Simulation summary

crystal & symmetry & case & method & remark & result \\
\hline
Ni$_{2}$Pd$_{6}$Fe & Fmmm, No. 69 & +2.4% biaxial strain in the (001) plane, other dimensions held & PET-OMat-S (machine-learned potential) & - & strain energy 15.97 meV atom⁻¹; average in-plane stress (tensile positive) 7.293 GPa \\
InPt$_{6}$Co & P4/mmm, No. 123 & +1% biaxial strain in the (001) plane, other dimensions held & DFT-PBEsol & not the ground state & strain energy 4.824 meV atom⁻¹; average in-plane stress (tensile positive) 4.998 GPa \\
W & Im-3m & -1% uniaxial strain along [110] & EAM (force field) & - & strain energy 2.007 meV atom⁻¹; uniaxial stress (tension positive) -4.158 GPa \\
GaSr$_{2}$P$_{2}$O$_{8}$F$_{2}$ & P2$_{1}$/c, No. 14 & +0.75% biaxial strain in the (001) plane & PET-OMAD-S+D3(BJ) (machine-learned potential) & - & strain energy 0.657 meV atom⁻¹; average in-plane stress (tensile positive) 1.112 GPa \\
Pd$_{6}$RhCr & P4/mmm, No. 123 & -1% biaxial strain in the (110) plane & MACE-MPA-0 (machine-learned potential) & - & strain energy 1.659 meV atom⁻¹; average in-plane stress (tensile positive) -1.810 GPa \\
Pd$_{8}$Mn & I4/mmm, No. 139 & -1% biaxial strain in the (110) plane & PET-OMat-S (machine-learned potential) & - & strain energy 1.211 meV atom⁻¹; average in-plane stress (tensile positive) -1.347 GPa \\
Sn$_{2}$CdPb$_{2}$S$_{5}$ & R-3m, No. 166 & +1% biaxial strain in the (0001) plane & PET-OMat-S (machine-learned potential) & - & strain energy 1.125 meV atom⁻¹; average in-plane stress (tensile positive) 0.722 GPa \\
AgLaSbF & P4/nmm, No. 129 & -2% uniaxial strain along [001] & DFT-r2SCAN & - & strain energy 1.299 meV atom⁻¹; uniaxial stress (tension positive) -0.846 GPa \\